1. HfSeS (R3m, no. 160): HSE06+D3 volume 23.1 Å^3/atom
2. yttrium bismuth telluride YBiTe (P4/nmm, no. 129): r²SCAN+rVV10 volume 29.5 Å^3/atom
3. MgZn4S5 (P3m1): r2SCAN volume 20.2 Å^3/atom
4. Ba3Hf4Ta4O21 (Cmcm): r2SCAN volume 14.2 Å^3/atom
5. indium tin oxide In3SnO6 (R-3, no. 148): r2SCAN volume 13.5 Å^3/atom
6. chalcopyrite BeGeN2: r2SCAN volume 9.2 Å^3/atom
7. ordered Cu2Ga2.5Al0.5 (P-3m1, no. 164): r2SCAN volume 14.8 Å^3/atom
8. intermetallic Eu2Cu9In8 (R-3m, no. 166): r2SCAN volume 18.1 Å^3/atom
9. Bi2Se2S (Pnma, no. 62): HSE06+D3 volume 25.4 Å^3/atom
10. Re2Os (R3m): vdW-DF-cx volume 14.4 Å^3/atom
11. GeOF2 (C2/c): HSE06 volume 11.0 Å^3/atom
12. hafnium manganese cobalt silicide HfMn2Co4Si (P4/mmm, no. 123): r2SCAN volume 12.3 Å^3/atom